{"compound": "rock-salt BaPo", "method": "the relaxation of a second structure type (r2SCAN+rVV10)", "calculated Kohn–Sham gap change on transformation to the zincblende phase [eV]": 0.57, "relative change in volume on going to the zincblende phase [%]": 36.7}
{"compound": "B1 CaPo", "method": "the relaxation of a second structure type (r2SCAN)", "calculated Kohn–Sham gap change on transformation to the zincblende phase [eV]": 0.94, "relative change in volume on going to the zincblende phase [%]": 36.3}
{"compound": "rock-salt PbPo", "method": "the relaxation of a second structure type (r2SCAN)", "calculated Kohn–Sham gap change on transformation to the zincblende phase [eV]": -0.25, "relative change in volume on going to the zincblende phase [%]": 37.9}
{"compound": "rock-salt RbI", "space_group": "Fm-3m, #225", "method": "the relaxation of a second structure type (r2SCAN)", "calculated Kohn–Sham gap change on transformation to the zincblende phase [eV]": -0.09, "relative change in volume on going to the zincblende phase [%]": 40.8}